[r²SCAN+rVV10] AlN(10-10) passivated with one OH group on every outermost Al and one H atom on every outermost N, band of the umbrella of CH3 bonded to N (6 modes per cell) at the reacting site after the step O-H* + Hf(NMe2)4 → O-Hf(NMe2)3* + HNMe2, cell area 0.9 nm² (remark: noisy force constants; the product may have lower forms): intensity-weighted band center in the harmonic approximation = 1438 cm-1, harmonic frequency with H replaced by D = 1093 cm-1
[r²SCAN+rVV10] low-cristobalite SiO2(101) (single-silanol coverage: 4.9 nm⁻²), band of the antisymmetric deformation of CH3 bonded to O (2 modes per cell) at the reacting site after the step O-H* + Hf(MeCp)2Me(OMe) → O-Hf(MeCp)Me(OMe)* + MeCpH, cell area 1.6 nm² (remark: such values missed their lab check in r2SCAN+rVV10; the product may have lower forms): intensity-weighted band center in the harmonic approximation = 1484 cm-1, harmonic frequency with H replaced by D = 1070 cm-1
[r²SCAN+rVV10] Ru(0001)-(2×2)-O (hcp hollow, 1/4 ML), band of the skeletal bend at C bonded to three C and Pt (mixed with the skeletal bend at Pt bonded to seven C and two Ru; skeletal bend at CH bonded to two C and Pt; the lower in wavenumber of 2 such; one mode per cell) at the reacting site after the step Pt(MeCp)Me3 → Pt(MeCp)Me2* + Me*, cell area 1.0 nm² (remark: such values missed their lab check in r2SCAN+rVV10; the product may have lower forms): harmonic vibrational wavenumber ν̃ = 331 cm-1, harmonic frequency with H replaced by D = 286 cm-1
[PBEsol] α-Al2O3(0001) surface without adsorbates, band of the Al-F stretch of F bonded to Al (one mode per cell) at the reacting site after the step MoF6 → MoF5* + F*, cell area 1.4 nm² (remark: such values missed their lab check in r2SCAN+rVV10; the product may have lower forms): harmonic vibrational wavenumber ν̃ = 812 cm-1
[r2SCAN] gallium nitride GaN, B–vacancy complex (BGa–VGa), charge -1, C1 symmetry, local vibrational mode: the 5th highest of 6 found about its light atoms, in a phonon gap (remark: its lab check passed, but had no case like this): ω_harm = 445 cm-1, harmonic LVM frequency for ¹⁰B instead of ¹¹B at the defect B site = 449 cm-1
[r²SCAN+rVV10] clean Mo(110) surface, band of the C-H stretch of CH bonded to two C and two Mo (4 modes per cell) at the reacting site before the step C5H5* → C5H4* + H* (earlier: Cp is adsorbed alone), cell area 1.1 nm² (remark: such values missed their lab check in r2SCAN+rVV10): intensity-weighted band center in the harmonic approximation = 3125 cm-1, anharmonic frequency (Morse estimate) = 2992 cm-1, harmonic frequency with H replaced by D = 2305 cm-1
[r²SCAN+rVV10] β-Si3N4(10-10) with 4.5 NH2 and 4.5 NH per nm², band of the Hf-Cl stretch of Cl bonded to Hf (mixed with the wag of NH2 bonded to Si; the higher in wavenumber of 2 such; 2 modes per cell) at the reacting site after the step N-H* + HfCl4 → N-HfCl3* + HCl, 1.3 nm² cell (remark: such values missed their lab check in r2SCAN+rVV10; the product may have lower forms; less sure, as it couples to atoms that were held): intensity-weighted band center in the harmonic approximation = 381 cm-1, harmonic frequency with H replaced by D = 379 cm-1
[HSE06 at r²SCAN's lattice] cubic Y2O3 [Ia-3], interstitial H next to interstitial O, charge +1, C1 symmetry, local vibrational mode: the 3rd highest of 4, mainly a stretch of O-O (remark: its lab check passed, but had no case like this; the structure may be metastable in r2SCAN): ω_harm = 998 cm-1
[PBEsol] hydroxylated monoclinic HfO2(-111), with 2.3 terminal OH and 2.3 bridging OH per nm², band of the bend of CH bonded to two C and Ru (mixed with the C-C stretch of CH bonded to two C and Ru; the 3rd highest in wavenumber of 4 such; 3 modes per cell) at the reacting site after the step O-H* + Ru(EtCp)(dmpd) → O-Ru(EtCp)* + Hdmpd (dmpd = 2,4-dimethylpentadienyl), 1.3 nm² cell (remark: such values missed their lab check in r2SCAN+rVV10; the product may have lower forms): intensity-weighted band center in the harmonic approximation = 1001 cm-1
[PBEsol] amorphous InGaZnO4 surface model (OH coverage = 6.9 nm⁻²), band of the symmetric C-H stretch of CH3 bonded to Ga (2 modes per cell) at the reacting site before the step O-GaMe2* + H2O → O-GaMe(OH)* + CH4 (earlier: GaMe3 binds at O-H and loses Me as CH4), cell area 1.2 nm² (remark: such values missed their lab check in r2SCAN+rVV10; one small patch, and a learned potential made the glass; noisy force constants): intensity-weighted band center in the harmonic approximation = 2949 cm-1
[PBEsol] Si(100)-(2×1)-H phase with all dimers doubly occupied as H–Si–Si–H, band of the symmetric stretch of H bonded to two B (the lower in wavenumber of 2 such; one mode per cell) at the reacting site after the step Si-H* + B2H6 → Si-B2H5* + H2, cell area 1.2 nm² (remark: the product may have lower forms): harmonic vibrational wavenumber ν̃ = 1996 cm-1
[r2SCAN] zinc-blende InP [F-43m], Be on In's site next to a vacancy of P, charge 0, Cs symmetry, local vibrational mode: the 7th highest of 9, in a phonon gap (remark: its lab check passed, but had no case like this): ω_harm = 255 cm-1
[r²SCAN+rVV10] clean Ir(111) surface, band of the umbrella of CH3 bonded to C (mixed with the antisymmetric deformation of CH3 bonded to C; one mode per cell) at the reacting site after the step Pt(MeCp)Me3 → Pt(MeCp)Me2* + Me*, cell area 1.0 nm² (remark: such values missed their lab check in r2SCAN+rVV10; other bonds also changed, which the equation doesn't show; the product may have lower forms): harmonic vibrational wavenumber ν̃ = 1360 cm-1, harmonic frequency with H replaced by D = 1011 cm-1
[HSE06 at r²SCAN's lattice] hexagonal La2O3 [P-3m1], Al on La's site next to N on O's site, charge +2, at a 4-fold site of O, C1 symmetry, local vibrational mode: the 2nd highest of 5 (remark: its lab check passed, but had no case like this): ω_harm = 719 cm-1
[r2SCAN] magnesium oxide MgO, B substitutional on Mg (BMg), charge -1, C4v symmetry, local vibrational mode: the only one, mainly a stretch of O-B (remark: its lab check passed, but had no case like this): ω_harm = 1097 cm-1, harmonic LVM frequency for ¹⁰B instead of ¹¹B at the defect B site = 1125 cm-1, ω_harm (¹⁶O→¹⁸O, one O at 1.35 Å from defect B) = 1069 cm-1